compound, space group, lab value, functional, remark, net spin moment [μB per atom]
orthorhombic TaSn2, Fddd, -, PBE, -, 0.0
K2PtBr4, P4/mmm, -, r2SCAN+rVV10, -, 0.0
cubic LaOs4Sb12, Im-3, -, r2SCAN, -, 0.0
rhombohedral HgIn2Te2, R-3m, -, r2SCAN+rVV10, -, 0.0
cubic Cs4HfTe4, P-43m, -, PBE, -, 0.0
cubic WF3 (tungsten(III) fluoride), Pm-3m, -, r2SCAN+U+rVV10, -, 0.0
PdSi2Se5, Cm, -, r2SCAN+rVV10, -, 0.0
Re7CoN2, C2/m, -, r2SCAN, the magnetic order is undecided, 0.0
Heusler Pd2MnSn, -, saturation moment per atom = 1.06 μB (L2_1), r2SCAN+rVV10, -, 1.1
tetragonal SrNiO3 (strontium nickelate), I4/mcm, -, r2SCAN, -, 0.0
trigonal Li4Mg2P2Te, P3m1, -, r2SCANh, -, 0.0
rhombohedral Ba3LaAcSb2Se3, R3m, -, r2SCAN+rVV10, -, 0.0